First-principles data

intermetallic Au5AgZn4 [No. 123], point defect In_Zn (8-fold site), 1 in 16
functional: DFT (PBEsol)
mean density of states in a window of roughly ±0.4 eV centred on E_F: 0.253 states/eV per atom

LaPdGe2 (lanthanum palladium germanide) [No. 63]
functional: rev-vdW-DF2
mean density of states in a window of roughly ±0.4 eV centred on E_F: 0.413 states/eV per atom

Mo3Co3Al2 [R32], Pb substituting for Al, 1 in 8
functional: DFT-LDA
mean density of states in a window of roughly ±0.4 eV centred on E_F: 0.943 states/eV per atom

ordered Ge2.5Si4.5C [No. 25], neutral point defect Cu_i, 32-atom cell
functional: HSE06 hybrid DFT
mean density of states in a window of roughly ±0.4 eV centred on E_F: 0.102 states/eV per atom

Hf6InSb [Pm-3], Sn substituting for Sb, 1 in 4
functional: DFT (PBEsol)
mean density of states in a window of roughly ±0.4 eV centred on E_F: 1.064 states/eV per atom

intermetallic MgZrAl [No. 189], point defect Cd_Al (next to 2 Al, 3 Mg and 6 Zr), 1 in 9
functional: HSEsol
mean density of states in a window of roughly ±0.4 eV centred on E_F: 0.442 states/eV per atom

Sn2Si4C3Ge3 [No. 6], neutral point defect V_Ge (site 2 of 3), 24-atom cell
functional: r2SCAN meta-GGA
mean density of states in a window of roughly ±0.4 eV centred on E_F: 0.181 states/eV per atom

SrZnSn [P63/mmc], Al substituting for Zn, 1 in 8
functional: HSE06 hybrid DFT
mean density of states in a window of roughly ±0.4 eV centred on E_F: 0.280 states/eV per atom

intermetallic TaRuCo2 [No. 139]
functional: DFT (PBEsol)
mean density of states in a window of roughly ±0.4 eV centred on E_F: 1.058 states/eV per atom

Hf2TaSSe5 [No. 156], neutral point defect V_Se (site 5 of 5), 36-atom cell
functional: HSE06+D3(BJ)
mean density of states in a window of roughly ±0.4 eV centred on E_F: 0.278 states/eV per atom

intermetallic Au6Cu [No. 123], neutral point defect V_Au (10-fold site), 28-atom cell
functional: HSE06 hybrid DFT
mean density of states in a window of roughly ±0.4 eV centred on E_F: 0.233 states/eV per atom

V5MnSi2 [P-4m2], As substituting for Si, 1 in 8
functional: BEEF-vdW
remark: doubtful: the average over energy may be far from the value at the Fermi level itself, and can even change the other way
mean density of states in a window of roughly ±0.4 eV centred on E_F: 0.781 states/eV per atom

PtPdSe4 (platinum palladium selenide) [No. 12]
functional: DFT-LDA
mean density of states in a window of roughly ±0.4 eV centred on E_F: 0.272 states/eV per atom

Mg6VZnO8 (magnesium vanadium zinc oxide) [No. 123], neutral point defect Vac_O (next to 5 Mg and 1 Zn), 32-atom cell
functional: DFT (PBEsol)
mean density of states in a window of roughly ±0.4 eV centred on E_F: 0.073 states/eV per atom
spin polarization around the Fermi energy: 84.56 %
net spin magnetisation per cell: 5.979 μB
largest atomic spin magnetic moment: 2.261 μB

discandium carbide [No. 164], point defect Mg_Sc, 1 in 18
functional: MS1
mean density of states in a window of roughly ±0.4 eV centred on E_F: 0.658 states/eV per atom

TiIrSi [P31m], W substituting for Ti, 1 in 9
functional: SOGGA11
mean density of states in a window of roughly ±0.4 eV centred on E_F: 0.654 states/eV per atom